DFT results

Task: estimate the B3LYP-D4/C-PCM with 12 explicit outer waters result for the aqueous [Hf(C9H6NO)(OH)5]²⁻ ion (pentagonal bipyramidal, singlet, ligand bound by 1 phenolic O and 1 ring N; ligand, in any protonation state: 8-hydroxyquinolinate).
Answer: average bond distance between Hf and the ligand's phenolic O 2.217 Å, average Hf–N bond distance to the ligand ring 2.490 Å, mean bond length ⟨Hf–OH⟩ 2.141 Å, number of hydrogen bonds donated to outer-sphere water molecules 1 and number of HOH···solute hydrogen bonds from the outer waters 11